{"formula": "cubic Be3HgSe4", "sg": "P-43m", "xc": "SevenNet-0 (machine-learned potential)", "modulus of rigidity (Hill average) [GPa]": 24.82, "Young's modulus (Voigt–Reuss–Hill average) [GPa]": 66.32, "elastic stiffness coefficient c11 [GPa]": 95.56, "elastic stiffness coefficient c12 [GPa]": 53.27, "elastic stiffness coefficient c44 [GPa]": 27.63, "Poisson's ratio ν_H in the Hill approximation": 0.336}
{"formula": "trigonal RbCrTe2O8", "sg": "P-3", "xc": "PBEsol", "ΔE_f [eV atom⁻¹]": -1.24}
{"formula": "orthorhombic Sn3Si2C3", "sg": "Fmm2", "xc": "r²SCAN", "remark": "doubtful: it relaxed to a cell whose proportions differ from the given one's by over 8%", "DOS near E_F (about ±0.2 eV) [states/eV per atom]": 0.510}
{"formula": "tetragonal ZrNiCuSi2", "sg": "I-4m2", "xc": "PBEsol", "remark": "without LO-TO splitting", "highest-frequency Γ mode without LO–TO splitting [1/cm]": 514}
{"formula": "tetragonal Pb4ZnSeTe4", "sg": "I4/mmm", "xc": "PBEsol", "elastic stiffness coefficient c33 [GPa]": 112.5, "elastic stiffness coefficient c44 [GPa]": 10.61, "median of the optical transition energies [eV]": 1.965, "Poisson's ratio ν_H in the Hill approximation": 0.265, "isotropic aggregate V_P [km/s]": 2.974, "S-wave velocity of the polycrystalline material [km/s]": 1.681}
{"formula": "trigonal HgZn3S3Te", "sg": "P3m1", "xc": "HSEsol", "calculated direct gap E_g,dir [eV]": 0.638}
{"formula": "CoPtTi2Si4", "sg": "Pm", "xc": "r²SCAN", "DOS near E_F (about ±0.2 eV) [states/eV per atom]": 0.536}
{"formula": "monoclinic Sn2BiScSe2S3", "sg": "Cm", "case": "+2.4% biaxial strain in the (001) plane", "xc": "HSE06", "calculated band gap [eV]": 1.01}
{"formula": "triclinic C7H3ClN2O2", "sg": "P-1", "case": "+1.5% biaxial strain in the (001) plane", "xc": "DD-RSH-CAM", "calculated band gap [eV]": 5.83}
{"formula": "tetragonal In4GaN5", "sg": "I-4", "xc": "r²SCAN", "Debye characteristic temperature from elastic data [K]": 417.1}
{"formula": "orthorhombic NaNCO", "sg": "Cmcm", "case": "at 8 GPa", "xc": "LDA", "remark": "doubtful", "electron effective mass [m0]": 0.87}
{"formula": "monoclinic ZrPtSe3Te", "sg": "Cm", "case": "at 1.5 GPa", "xc": "HSE06+D3(BJ)", "calculated band gap [eV]": 0.00}
{"formula": "triclinic Nb2MoWS6Se2", "sg": "P1", "case": "-1% biaxial strain in the (001) plane", "xc": "rev-vdW-DF2", "atomic volume [Å^3/atom]": 18.7}
{"formula": "orthorhombic CoFe2Ni5", "sg": "Cmmm", "xc": "EAM (force field)", "atomic volume [Å^3/atom]": 11.1}
{"formula": "orthorhombic BeSiSb2", "sg": "Amm2", "xc": "PBEsol", "bulk modulus K [GPa]": 60}
{"formula": "tetragonal MgCoPtIn", "sg": "P4/mmm", "xc": "r²SCAN", "cell parameter a [angstrom]": 4.226, "unit-cell edge length c [angstrom]": 13.67, "mass per unit volume [g/cm^3]": 10.70, "average nearest-neighbor distance [angstrom]": 2.691}